Calculated properties

With r²SCAN, we obtain for the (001) surface of Gd2S3-type Y2O3 (Pnma) (6.4 Å film) an E_surf of 1.5 J/m^2. Experiment gives Y2O3 (cubic, Ia-3) a mean surface energy of 1.66 J/m² (surface enthalpy).
With PET-OMat-S (machine-learned potential), we obtain for CaPd₂PAs (100) (I4mm) (8.4 Å thick film) an E_surf of 0.8 J/m^2.
Calculations on La₂Pd₆Sn (101̄1) (P3̄m1) (3.9 Å thick film) with r²SCAN yield an E_surf of 1.1 J/m^2.
Calculations on the (001) surface of BaLa2SnO6 (P21/c) (8.7 Å film) with PBEsol yield an E_surf of 1.1 J/m^2.
With HSEsol, we obtain for PdAu₄Ag₄ (001) (I4/mmm) (4.0 Å thick film) (remark: doubtful: it includes the strain energy of another functional's geometry) an E_surf of 1.3 J/m^2.
Calculations on Fe₃Al (100) (I4/mmm) (4.0 Å thick film) with HISS (remark: doubtful: it includes the strain energy of another functional's geometry) yield an E_surf of 1.8 J/m^2.
With PBEsol, we obtain for FePd₂Ni₆ (010) (C2/m) (3.6 Å thick film) an E_surf of 2.4 J/m^2.
Calculations on K₂UO₄ (001) (I4/mmm) (19.8 Å thick film) with PBEsol yield an E_surf of 0.2 J/m^2.
Calculations on CsPbAs (010) (R3m) (19.6 Å thick film) with LDA (remark: doubtful: it includes the strain energy of another functional's geometry) yield an E_surf of 0.4 J/m^2.
Calculations on In₃Ga₂P₄Sb (010) (Cm) (8.2 Å thick film) with r²SCAN+D3(BJ)-ATM (remark: doubtful: it includes the strain energy of another functional's geometry) yield an E_surf of 0.8 J/m^2.
Calculations on the (100) surface of CoPd3Ni4 (I4/mmm) (9.2 Å film) with EAM (force field) yield an E_surf of 1.7 J/m^2.
With SG4, we obtain for BaRhZn₂ (112̄0) (R3m) (4.4 Å thick film) (remark: doubtful: it includes the strain energy of another functional's geometry) an E_surf of 0.8 J/m^2.
With r²SCAN+rVV10, we obtain for ZnMoF₆ (112̄0) (R3̄) (5.2 Å thick film) an E_surf of 0.6 J/m^2.
Calculations on AgSn (100) (I4/m) (10.6 Å thick film) with GAM (remark: doubtful: it includes the strain energy of another functional's geometry) yield an E_surf of 0.3 J/m^2.
Calculations on the (100) surface of Ba3Pt7Ga2 (C2/m) (13.8 Å film) with r²SCAN yield an E_surf of 1.0 J/m^2.
Calculations on YZr₃C₂S₂ (112̄0) (P3m1) (6.9 Å thick film) with r²SCAN yield an E_surf of 2.1 J/m^2.
With LDA, we obtain for YIr₂P₂ (100) (P4/nmm) (8.2 Å thick film) (remark: doubtful: it includes the strain energy of another functional's geometry) an E_surf of 1.6 J/m^2.
With PBEsol, we obtain for ScPtIn₂ (100) (I4/mmm) (4.5 Å thick film) an E_surf of 1.1 J/m^2.
Calculations on Sr₂OsH₆ (110) (Fm3̄m) (5.3 Å thick film) with PET-OMAD-S (machine-learned potential) yield an E_surf of 0.6 J/m^2.
With PBEsol, we obtain for RbScTe₂ (112̄0) (P6₃/mmc) (4.3 Å thick film) an E_surf of 0.3 J/m^2.
Calculations on Pt₂AuSn₄ (0001) (R3̄m) (9.2 Å thick film) with r²SCAN+rVV10+SOC (remark: doubtful: it includes the strain energy of another functional's geometry) yield an E_surf of 1.1 J/m^2.
Calculations on MoPt₃Ni₃ (0001) (P6₃/m) (6.4 Å thick film) with PBEsol yield an E_surf of 2.1 J/m^2.
With LDA, we obtain for Ta₅Pd (110) (P4/mmm) (7.0 Å thick film) (remark: doubtful: it includes the strain energy of another functional's geometry) an E_surf of 2.9 J/m^2.
With HSE06, we obtain for PdAu₂Sn₂ (001) (C2/c) (9.8 Å thick film) (remark: doubtful: it includes the strain energy of another functional's geometry) an E_surf of 0.8 J/m^2.
Calculations on the (101) surface of NiAuIn4 (P4/mmm) (7.3 Å film) with PET-OMat-S (machine-learned potential) yield an E_surf of 0.6 J/m^2.
With SOGGA, we obtain for Pd₃In₂Sb (110) (Cmcm) (12.2 Å thick film) (remark: doubtful: it includes the strain energy of another functional's geometry) an E_surf of 1.1 J/m^2.
With r²SCAN, we obtain for Sc₂InN₃ (010) (Pmmn) (6.8 Å thick film) an E_surf of 1.2 J/m^2.
With MACE-MPA-0 (machine-learned potential), we obtain for VW₂GeSi₅ (100) (Fmm2) (4.5 Å thick film) an E_surf of 1.7 J/m^2.
With r²SCAN, we obtain for the (100) surface of La6ZnIn (I4/mmm) (10.6 Å film) an E_surf of 0.7 J/m^2.
With optB88-vdW, we obtain for the (101) surface of Hf5NbRu4 (P4/mmm) (12.6 Å film) (remark: doubtful: it includes the strain energy of another functional's geometry) an E_surf of 2.8 J/m^2.
Calculations on D024 ZrPt₃ (0001) (P6₃/mmc) (20.8 Å thick film) with r²SCAN yield an E_surf of 2.0 J/m^2.
Calculations on the (100) surface of RuCo4Ni2 (I4mm) (5.0 Å film) with PBEsol (remark: doubtful: the cells may differ in a second way, such as a distortion that only some of them made, so their differences needn't come from the stated change) yield an E_surf of 2.8 J/m^2.